Formula & System & Theory & Remark & Result \\
\hline
HfSe₂-supported SnSSe layer (S-Sn-Se bottom to top) in AbC BcA registry & stacking notation starts at the bottom, capitals mark anions, common in-plane lattice imposed on the layers & HSE06-D3(BJ) on r2SCAN+rVV10 geometries & not checked against measurements; sensitive to the layer spacing, which this method didn't relax & energy difference ΔE from the AbC AbC configuration 28.06 meV per unit cell \\
bilayer of ZrSSe (Se-Zr-S from the bottom) on ZrSSe (S-Zr-Se from the bottom) in AbC BcA stacking & site order: bottom to top, uppercase = anion & optB86b-vdW & not checked against measurements; sensitive to the choice of valence shells & energy difference ΔE from the AbC AbC configuration 34.42 meV per unit cell; vdW gap d_vdW (atomic plane to atomic plane) 3.171 Å \\